{"compound": "Ta2O5", "space_group": "I4/mmm, no. 139", "system": "at 5 GPa", "method": "PBE", "relative volume change [%]": -3.352}
{"compound": "NbMoCo6", "space_group": "P-6m2", "method": "PET-OMat-S (machine-learned potential)", "volume per atom [Å³ per atom]": 12}
{"compound": "Ag2ZnPbS4", "space_group": "I-42m", "method": "PBE", "remark": "doubtful", "electronic density of states near the Fermi level (within about 0.2 eV) [states/eV per atom]": 0.251}
{"compound": "W2MoN3", "space_group": "P3m1", "system": "-1% biaxial strain in the (0001) plane", "method": "PBE", "remark": "doubtful", "E_strain [meV/atom]": 3.382}
{"compound": "Al4TeSe2S", "space_group": "P3m1", "method": "LDA", "CBM effective mass [m₀]": 0.60}
{"compound": "ordered Cd0.5Zn0.5O", "space_group": "Cm, no. 8", "system": "Cm order with 50% unlike pairs", "method": "r2SCAN", "E − E(Cm order, 58% unlike pairs) [meV/atom]": 24.46}
{"compound": "PbTiO3", "space_group": "Amm2", "system": "on the lattice of PbZrO3", "method": "PBE", "avg. NN distance r_NN [Å]": 1.977, "average Ti-site bond length (6 nearest neighbors) [Å]": 2.136}
{"compound": "LaLuY2O6", "space_group": "Pm, no. 6", "method": "PBEsol", "volume per atom [Å³ per atom]": 14}
{"compound": "K2AgF4", "space_group": "I4/mmm", "system": "+0.75% biaxial strain in the (110) plane", "method": "r2SCAN", "a-axis lattice constant [Å]": 4.252, "lattice constant c [Å]": 13.55, "density [g/cm^3]": 3.552, "avg. NN distance r_NN [Å]": 2.285, "distance from fluorine to the closest atom in its first coordination shell [Å]": 2.126, "maximum distance from F to its first-shell neighbors [Å]": 2.249}
{"compound": "K2NaGaAs2", "space_group": "Ibam", "system": "-2% biaxial strain in the (001) plane", "method": "PBEsol", "softest optical mode frequency at q = 0 (negative if unstable) [cm⁻¹]": 73.43}
{"compound": "Cu3In2AlO6", "space_group": "C2/m", "system": "+3% biaxial strain in the (001) plane", "method": "HSE06", "calculated band gap [eV]": 1.8}
{"compound": "ordered ScIn0.5Al0.5O3", "space_group": "R3, no. 146", "system": "-1% biaxial strain in the (0001) plane", "method": "LDA", "CBM effective mass [m₀]": 0.53}
{"compound": "BaMg2P2", "space_group": "P-3m1, no. 164", "system": "+2.4% biaxial strain in the (10-10) plane", "method": "PBE", "remark": "without LO-TO splitting", "maximum zone-center phonon frequency (no LO-TO splitting) [cm⁻¹]": 286}
{"compound": "InBPSb", "space_group": "R3m, no. 160", "system": "at 6 GPa", "method": "PBEsol", "volume per atom [Å³ per atom]": 20}
{"compound": "Mg3Zn5O8", "space_group": "Pm", "system": "+1% biaxial strain in the (001) plane", "method": "PBE", "volume per atom [Å³ per atom]": 13}
{"compound": "CdSnSeTe", "space_group": "P4/mmm", "method": "PET-MAD-S 1.6 (machine-learned potential)", "remark": "without LO-TO splitting", "maximum zone-center phonon frequency (no LO-TO splitting) [cm⁻¹]": 108}
{"compound": "AgCuAl", "space_group": "P3m1", "method": "vdW-DF2", "electronic density of states near the Fermi level (within about 0.2 eV) [states/eV per atom]": 0.295, "mean Fermi speed [10⁵ m/s]": 9.618}
{"compound": "ordered Sr0.5Ca0.5ZrO3", "space_group": "P4/mmm, no. 123", "method": "PBEsol", "density [g/cm^3]": 4.843, "avg. NN distance r_NN [Å]": 2.227, "a-axis lattice constant [Å]": 5.818, "lattice constant c [Å]": 4.114, "average Zr-site bond length (6 nearest neighbors) [Å]": 2.057}
{"compound": "HfRuSe4", "space_group": "P4/mmm, no. 123", "system": "on the lattice of HfSnSe4", "method": "PBEsol", "avg. NN distance r_NN [Å]": 2.832, "average Ru-site bond length (4 nearest neighbors) [Å]": 2.809}
{"compound": "ordered Ge0.25Si0.75O2", "space_group": "C2/m, no. 12", "system": "+0.5% biaxial strain in the (100) plane", "method": "PBEsol", "calculated band gap [eV]": 3.8}
{"compound": "CoSO4", "space_group": "Cmcm, no. 63", "system": "at 1.5 GPa", "method": "PET-OMat-S (machine-learned potential)", "softest optical mode frequency at q = 0 (negative if unstable) [cm⁻¹]": 130.8}
{"compound": "PbGeCl4", "space_group": "R-3m, no. 166", "method": "PBE", "remark": "without LO-TO splitting", "maximum zone-center phonon frequency (no LO-TO splitting) [cm⁻¹]": 181}
{"compound": "AlGa2P2As", "space_group": "Imm2, no. 44", "method": "GFN1-xTB (tight binding)", "softest optical mode frequency at q = 0 (negative if unstable) [cm⁻¹]": 78.95}
{"compound": "Li2TaSbO6", "space_group": "R3", "system": "at 3 GPa", "method": "PBE", "a-axis lattice constant [Å]": 5.147, "lattice constant c [Å]": 13.74, "density [g/cm^3]": 6.519, "avg. NN distance r_NN [Å]": 1.971, "distance from antimony to the closest atom in its first coordination shell [Å]": 1.974, "maximum distance from Sb to its first-shell neighbors [Å]": 2.021}
{"compound": "CuZnO2", "space_group": "Ima2, no. 46", "method": "PBE", "density [g/cm^3]": 5.561, "avg. NN distance r_NN [Å]": 1.961, "a-axis lattice constant [Å]": 6.492, "b-axis lattice constant [Å]": 6.508, "lattice constant c [Å]": 9.099}
{"compound": "In2GeSiO7", "space_group": "Cm, no. 8", "method": "mBJ", "remark": "doubtful", "hole effective mass (harmonic mean over directions) [m₀]": 2.721}
{"compound": "BiAs", "space_group": "F-43m, no. 216", "method": "WC", "electronic density of states near the Fermi level (within about 0.2 eV) [states/eV per atom]": 0.467}
{"compound": "Zr3HfO8", "space_group": "Amm2", "system": "-2% uniaxial strain along [100]", "method": "PBE", "a-axis lattice constant [Å]": 3.543, "b-axis lattice constant [Å]": 7.317, "lattice constant c [Å]": 10.56, "density [g/cm^3]": 7.039, "avg. NN distance r_NN [Å]": 2.066, "distance from zirconium to the closest atom in its first coordination shell [Å]": 2.059}
{"compound": "alpha-CTa2", "space_group": "P-3m1", "method": "PBE", "electronic density of states near the Fermi level (within about 0.2 eV) [states/eV per atom]": 0.237, "mean Fermi speed [10⁵ m/s]": 4.484}
{"compound": "Mo2IrCo", "space_group": "P3m1, no. 156", "system": "+1% biaxial strain in the (0001) plane", "method": "PBEsol", "out-of-plane strain ε_⊥ for the (0001) orientation [%]": -0.701}
{"compound": "Ge2PBr", "system": "2D slab, -1% biaxial strain in its plane", "method": "PBEsol", "avg. NN distance r_NN [Å]": 2.479, "distance between the outermost atomic planes [Å]": 8.517, "distance from bromine to the closest atom in its first coordination shell [Å]": 2.656, "maximum distance from Br to its first-shell neighbors [Å]": 2.656}
{"compound": "Mg3GeO4", "space_group": "C2/m, no. 12", "method": "rev-vdW-DF2", "calculated band gap [eV]": 1.7}